Simulation summary

## melt-quenched amorphous Zr–La–Si–O (20.4 at.% Zr, 10.5 at.% La, 4.2 at.% Si and 64.9 at.% O)
r2SCAN+rVV10 results
remark: a learned potential made the glass
harmonic heat capacity (100 K): 0.179 J/(g K)
harmonic heat capacity (150 K): 0.270 J/(g K)
harmonic heat capacity (200 K): 0.339 J/(g K)
harmonic heat capacity (250 K): 0.389 J/(g K)
harmonic heat capacity (300 K): 0.425 J/(g K)
harmonic heat capacity (400 K): 0.472 J/(g K)

## melt-quenched amorphous Ti–Nb–O (22.9 at.% Ti, 8.9 at.% Nb and 68.2 at.% O)
r2SCAN+rVV10 results
remark: a learned potential made the glass
harmonic heat capacity (100 K): 0.225 J/(g K)
harmonic heat capacity (150 K): 0.358 J/(g K)
harmonic heat capacity (200 K): 0.464 J/(g K)
harmonic heat capacity (250 K): 0.544 J/(g K)
harmonic heat capacity (300 K): 0.603 J/(g K)
harmonic heat capacity (400 K): 0.681 J/(g K)

## amorphous Al51Si49 oxide
r2SCAN+rVV10 results
remark: a learned potential made the glass
harmonic heat capacity (500 K): 0.992 J/(g K)
harmonic heat capacity (600 K): 1.05 J/(g K)

## melt-quenched amorphous C:H (93 at.% C and 7 at.% H, density 2.408 g/cm³)
r2SCAN+rVV10 results
remark: a learned potential made the glass
harmonic heat capacity (500 K): 1.30 J/(g K)
harmonic heat capacity (600 K): 1.48 J/(g K)

## amorphous Hf50Y39Si11 oxynitride with 13% N
r2SCAN+rVV10 results
remark: a learned potential made the glass
harmonic heat capacity (500 K): 0.389 J/(g K)
harmonic heat capacity (600 K): 0.402 J/(g K)

## melt-quenched amorphous Ti–Hf–Ge–O (19.3 at.% Ti, 12.3 at.% Hf, 1.7 at.% Ge and 66.7 at.% O)
r2SCAN+rVV10 results
remark: a learned potential made the glass
harmonic heat capacity (100 K): 0.162 J/(g K)
harmonic heat capacity (150 K): 0.254 J/(g K)
harmonic heat capacity (200 K): 0.328 J/(g K)
harmonic heat capacity (250 K): 0.383 J/(g K)
harmonic heat capacity (300 K): 0.425 J/(g K)
harmonic heat capacity (400 K): 0.478 J/(g K)

## amorphous Sb38Ge23S39
r2SCAN+rVV10 results
remark: a learned potential made the glass
harmonic heat capacity (500 K): 0.322 J/(g K)
harmonic heat capacity (600 K): 0.325 J/(g K)

## amorphous Co68P19W13
DFT (r2SCAN) results
remark: a learned potential made the glass
harmonic heat capacity (500 K): 0.343 J/(g K)
harmonic heat capacity (600 K): 0.347 J/(g K)

## melt-quenched amorphous C:H (92 at.% C and 8 at.% H, density 3.156 g/cm³)
r2SCAN+rVV10 results
remark: a learned potential made the glass; the glass is under strong stress
harmonic heat capacity (500 K): 1.22 J/(g K)
harmonic heat capacity (600 K): 1.43 J/(g K)

## melt-quenched amorphous Hf–La–Zr–O–N (18.6 at.% Hf, 14.5 at.% La, 4.1 at.% Zr, 54.7 at.% O and 8.2 at.% N)
r2SCAN+rVV10 results
remark: a learned potential made the glass
harmonic heat capacity (100 K): 0.137 J/(g K)
harmonic heat capacity (150 K): 0.197 J/(g K)
harmonic heat capacity (200 K): 0.242 J/(g K)
harmonic heat capacity (250 K): 0.274 J/(g K)
harmonic heat capacity (300 K): 0.296 J/(g K)
harmonic heat capacity (400 K): 0.325 J/(g K)

## melt-quenched amorphous Si–Al–Ti–O (17.9 at.% Si, 14.3 at.% Al, 3.6 at.% Ti and 64.3 at.% O)
r2SCAN+rVV10 results
remark: a learned potential made the glass
harmonic heat capacity (100 K): 0.255 J/(g K)
harmonic heat capacity (150 K): 0.412 J/(g K)
harmonic heat capacity (200 K): 0.545 J/(g K)
harmonic heat capacity (250 K): 0.656 J/(g K)
harmonic heat capacity (300 K): 0.746 J/(g K)
harmonic heat capacity (400 K): 0.878 J/(g K)

## melt-quenched amorphous InSnSe (atomic ratio In:Sn:Se = 11:7:82)
r2SCAN+rVV10 results
remark: a learned potential made the glass
harmonic heat capacity (500 K): 0.287 J/(g K)
harmonic heat capacity (600 K): 0.288 J/(g K)

## amorphous La31Te69 oxide
r2SCAN+rVV10 results
remark: a learned potential made the glass
harmonic heat capacity (500 K): 0.402 J/(g K)
harmonic heat capacity (600 K): 0.413 J/(g K)

## a-FeCoTa (atomic ratio Fe:Co:Ta = 51:34:15)
DFT (r2SCAN) results
remark: a learned potential made the glass; some cells are partly ordered
harmonic heat capacity (500 K): 0.319 J/(g K)
harmonic heat capacity (600 K): 0.322 J/(g K)

## melt-quenched amorphous Hf–Zr–Sc–O–N (33 at.% Hf, 3.5 at.% Zr, 2.3 at.% Sc, 30.6 at.% O and 30.6 at.% N)
r2SCAN+rVV10 results
remark: a learned potential made the glass
harmonic heat capacity (500 K): 0.308 J/(g K)
harmonic heat capacity (600 K): 0.318 J/(g K)

## melt-quenched amorphous Si–Al–Ca–B–O–N (16.2 at.% Si, 11.5 at.% Al, 8.1 at.% Ca, 6.8 at.% B, 35.5 at.% O and 21.8 at.% N)
r2SCAN+rVV10 results
remark: a learned potential made the glass
harmonic heat capacity (500 K): 0.976 J/(g K)
harmonic heat capacity (600 K): 1.04 J/(g K)

## melt-quenched amorphous BN:H (46 at.% B, 16 at.% N and 38 at.% H, density 1.966 g/cm³)
r2SCAN+rVV10 results
remark: a learned potential made the glass
harmonic heat capacity (500 K): 1.89 J/(g K)
harmonic heat capacity (600 K): 2.13 J/(g K)

## melt-quenched amorphous Hf–Si–Mg–O (25.3 at.% Hf, 6.2 at.% Si, 2.7 at.% Mg and 65.8 at.% O)
r2SCAN+rVV10 results
remark: a learned potential made the glass
harmonic heat capacity (100 K): 0.128 J/(g K)
harmonic heat capacity (150 K): 0.192 J/(g K)
harmonic heat capacity (200 K): 0.243 J/(g K)
harmonic heat capacity (250 K): 0.282 J/(g K)
harmonic heat capacity (300 K): 0.311 J/(g K)
harmonic heat capacity (400 K): 0.351 J/(g K)

## melt-quenched amorphous Hf–Mg–O (25.1 at.% Hf, 12.4 at.% Mg and 62.5 at.% O)
r2SCAN+rVV10 results
remark: a learned potential made the glass
harmonic heat capacity (500 K): 0.385 J/(g K)
harmonic heat capacity (600 K): 0.398 J/(g K)

## amorphous Ge31As28Se41
r2SCAN+rVV10 results
remark: a learned potential made the glass
harmonic heat capacity (100 K): 0.220 J/(g K)
harmonic heat capacity (150 K): 0.268 J/(g K)
harmonic heat capacity (200 K): 0.291 J/(g K)
harmonic heat capacity (250 K): 0.303 J/(g K)
harmonic heat capacity (300 K): 0.311 J/(g K)
harmonic heat capacity (400 K): 0.318 J/(g K)

## melt-quenched amorphous Nb–Si–O (18.5 at.% Nb, 11.8 at.% Si and 69.7 at.% O)
r2SCAN+rVV10 results
remark: a learned potential made the glass; the cells have voids
harmonic heat capacity (500 K): 0.664 J/(g K)
harmonic heat capacity (600 K): 0.696 J/(g K)

## melt-quenched amorphous SiC:H (52 at.% Si, 23 at.% C and 25 at.% H, density 2.187 g/cm³)
r2SCAN+rVV10 results
remark: a learned potential made the glass
harmonic heat capacity (500 K): 1.08 J/(g K)
harmonic heat capacity (600 K): 1.15 J/(g K)

## a-CoNbSi (atomic ratio Co:Nb:Si = 69:17:14)
DFT (r2SCAN) results
remark: a learned potential made the glass
harmonic heat capacity (500 K): 0.399 J/(g K)
harmonic heat capacity (600 K): 0.403 J/(g K)

## melt-quenched amorphous SiNO (atomic ratio Si:N:O = 47:43:10, density 2.877 g/cm³)
r2SCAN+rVV10 results
remark: a learned potential made the glass
harmonic heat capacity (500 K): 0.950 J/(g K)
harmonic heat capacity (600 K): 1.01 J/(g K)

## melt-quenched amorphous Sn–Ge–In–Zn–O (17.4 at.% Sn, 7.2 at.% Ge, 5.8 at.% In, 5.8 at.% Zn and 63.8 at.% O)
r2SCAN+rVV10 results
remark: a learned potential made the glass
harmonic heat capacity (100 K): 0.170 J/(g K)
harmonic heat capacity (150 K): 0.253 J/(g K)
harmonic heat capacity (200 K): 0.318 J/(g K)
harmonic heat capacity (250 K): 0.366 J/(g K)
harmonic heat capacity (300 K): 0.402 J/(g K)
harmonic heat capacity (400 K): 0.449 J/(g K)

## melt-quenched amorphous Si–Al–Y–B–O (23 at.% Si, 4.6 at.% Al, 4.6 at.% Y, 3.2 at.% B and 64.6 at.% O)
r2SCAN+rVV10 results
remark: a learned potential made the glass
harmonic heat capacity (100 K): 0.254 J/(g K)
harmonic heat capacity (150 K): 0.391 J/(g K)
harmonic heat capacity (200 K): 0.505 J/(g K)
harmonic heat capacity (250 K): 0.600 J/(g K)
harmonic heat capacity (300 K): 0.678 J/(g K)
harmonic heat capacity (400 K): 0.798 J/(g K)

## melt-quenched amorphous SiSbTeSe (atomic ratio Si:Sb:Te:Se = 27:28:10:35)
r2SCAN+rVV10 results
remark: a learned potential made the glass
harmonic heat capacity (500 K): 0.294 J/(g K)
harmonic heat capacity (600 K): 0.297 J/(g K)

## melt-quenched amorphous Si–Al–O (25.8 at.% Si, 9.1 at.% Al and 65.2 at.% O)
r2SCAN+rVV10 results
remark: a learned potential made the glass; the cells have voids
harmonic heat capacity (100 K): 0.263 J/(g K)
harmonic heat capacity (150 K): 0.417 J/(g K)
harmonic heat capacity (200 K): 0.548 J/(g K)
harmonic heat capacity (250 K): 0.657 J/(g K)
harmonic heat capacity (300 K): 0.748 J/(g K)
harmonic heat capacity (400 K): 0.887 J/(g K)

## melt-quenched amorphous Hf–W–La–O (17 at.% Hf, 11.3 at.% W, 1.5 at.% La and 70.2 at.% O)
r2SCAN+rVV10 results
remark: a learned potential made the glass
harmonic heat capacity (500 K): 0.340 J/(g K)
harmonic heat capacity (600 K): 0.353 J/(g K)

## melt-quenched amorphous Ta–Si–Pb–O (21.3 at.% Ta, 6.5 at.% Si, 3.1 at.% Pb and 69.2 at.% O)
r2SCAN+rVV10 results
remark: a learned potential made the glass
harmonic heat capacity (500 K): 0.372 J/(g K)
harmonic heat capacity (600 K): 0.387 J/(g K)

## melt-quenched amorphous Al–B–Li–Si–O (31.8 at.% Al, 4.1 at.% B, 2.9 at.% Li, 2 at.% Si and 59.3 at.% O)
r2SCAN+rVV10 results
remark: a learned potential made the glass
harmonic heat capacity (500 K): 1.06 J/(g K)
harmonic heat capacity (600 K): 1.12 J/(g K)

## melt-quenched amorphous Si–Zn–O (29.3 at.% Si, 6 at.% Zn and 64.7 at.% O)
r2SCAN+rVV10 results
remark: a learned potential made the glass; the cells have voids
harmonic heat capacity (100 K): 0.261 J/(g K)
harmonic heat capacity (150 K): 0.396 J/(g K)
harmonic heat capacity (200 K): 0.508 J/(g K)
harmonic heat capacity (250 K): 0.601 J/(g K)
harmonic heat capacity (300 K): 0.680 J/(g K)
harmonic heat capacity (400 K): 0.799 J/(g K)